First-principles data

Within DFT-PBEsol, a neutral Ni vacancy (V_Ni) (next to 2 Fe, 2 Mn and 8 Ni) in Mn2FePt2Ni7 (Cmmm, No. 65) (24-atom supercell, elemental reference states) is found to have a defect formation enthalpy ΔHf of 2.1 eV. Within r2SCAN+rVV10, the (010) surface of Ca2HfPbO6 (P2_1/c, No. 14) (thickness t = 8.7 Å) (remark: doubtful: it includes the strain energy of another functional's geometry) is found to have a γ_surf of 1.5 J/m². The (100) surface of Cd5S2Se3 (C2, No. 5) (thickness t = 14.2 Å) was studied in DFT-HSE06, where its theoretical band gap equals 1.6 eV. Within mBEEF, a neutral Pd antisite on the Cr site (Pd_Cr) in CrPd6Sn (P4/mmm, No. 123) (supercell size: 32 atoms) is found to have a DOS within ~0.4 eV of EF of 0.928 states/eV per atom, an electron spin polarization in an energy window around EF of 21.81 %, a net spin magnetic moment per cell of 10.48 μ_B and a max. atomic spin moment ms of 3.553 μ_B. Within DFT-PBEsol, LiTlHgTe2 (C2/m, No. 12) is found to have a lowest zone-center optical phonon frequency (negative if imaginary) of 15.26 cm⁻¹. The (100) surface of PtCuAl4 (C2/m, No. 12) (thickness t = 13.4 Å) was studied in DFT-HSE06, where its work function equals 4.3 eV. LiAuC2 (P-6m2, No. 187) was studied in DFT-PBEsol (remark: doubtful), where its lattice parameter along the a axis equals 3.754 angstrom, its cell parameter along the c axis equals 5.182 angstrom and its average distance from Li to its 6 nearest neighbors equals 2.255 angstrom. LaZnNiGe2 (I-4m2, No. 119) was studied in DFT-HSE06, where its theoretical band gap equals 0.0 eV. A 2D form of MgTeMoO6 (P2_12_12, No. 18) (1L) was studied in DFT-r2SCAN, where its orientationally averaged effective hole mass (harmonic average) equals 2.819 mₑ. Hf substituting for In (Hf_In) (11-fold site) in Pt2In3 (P-3m1, No. 164) (16.7% Hf doping) was studied in DFT-HSE06, where its DOS within ~0.4 eV of EF equals 0.217 states/eV per atom. The (001) surface of MgYSc (P4/nmm, No. 129) (thickness t = 13.8 Å) was studied in DFT-PBEsol, where its DOS within ~0.2 eV of EF equals 2.036 states/eV per atom. The (110) surface of Ca5Ag4Zn (P4/mmm, No. 123) (thickness t = 5.2 Å) was studied in DFT-r2SCAN, where its work function equals 2.7 eV. Within DFT-PBEsol, Tl2MnSnBr6 (R-3, No. 148) is found to have an orientationally averaged effective hole mass (harmonic average) of 0.442 mₑ, a max. atomic spin moment ms of 4.319 μ_B, a magnetocrystalline anisotropy energy (positive for an easy axis) of -0.007 meV atom⁻¹, a volumetric magnetocrystalline anisotropy Kmc (positive for easy axis, negative for easy plane) of -0.033 MJ/m³ and an orbital contribution to the magnetic moment of the most magnetic element of 0.015 μ_B. A neutral Al-on-W antisite in W2Al5 (P4/mbm) (42-atom cell) was studied in DFT-PBEsol, where its DOS within ~0.4 eV of EF equals 0.387 states/eV per atom. N substituting for O in a sheet of CrOCl (25% N) was studied in DFT-r2SCAN, where its geometric thickness (center to center of the outermost atoms) equals 5.021 angstrom, its ⟨dNN⟩ (dopant site, 4-fold coordination) equals 1.966 angstrom and its change in the in-plane area per atom equals 0.875 %. Within PBEsol+D3(BJ), the (11-20) surface of BaPbF6 (R-3, No. 148) (thickness t = 11.1 Å) is found to have an ionisation energy of 9.0 eV. Within SCAN0, BaSr2TaN3 (Amm2, No. 38) is found to have a theoretical band gap of 2.4 eV. Within PBEsol+D3(BJ), a neutral Ba interstitial (Ba_i) in NaBa4B3N6 (Im-3m, No. 229) (28-atom supercell, elemental reference states) (remark: doubtful: it includes the strain energy of another functional's geometry) is found to have a defect formation enthalpy ΔHf of 3.8 eV. Sc2Se3 (P-3m1, No. 164) was studied in rev-vdW-DF2, where its electron band mass equals 0.57 mₑ. Ti substituting for Al (Ti_Al) in normal spinel MgAl2O4 (1 in every 16 substituted) was studied in TM (remark: doubtful: it includes the strain energy of another functional's geometry), where its substitutional energy equals 1.4 eV. Cd substituting for Mo in Mo3Te4 (R-3) (1 in 12) was studied in DFT-HSE06, where its substitutional energy equals 1.5 eV. Within DFT-HSE06, a neutral Pb antisite on the S site (Pb_S) (site 1 of 3) in Pb8S7Se (Cmmm, No. 65) (supercell size: 32 atoms) is found to have a theoretical energy gap between occupied and unoccupied states of 0.000 eV. Within BEEF-vdW, the (100) surface of AgCuSn (I4/mmm, No. 139) (thickness t = 4.1 Å) (remark: doubtful: the cells may differ in a second way, such as a distortion that only some of them made, so their differences needn't come from the stated change) is found to have a DOS within ~0.2 eV of EF of 0.501 states/eV per atom. W9Mo2Si16 (P1) (far pair) was studied in WC (remark: doubtful: it includes the strain energy of another functional's geometry), where its pair interaction energy (negative = attractive) equals -0.610 eV.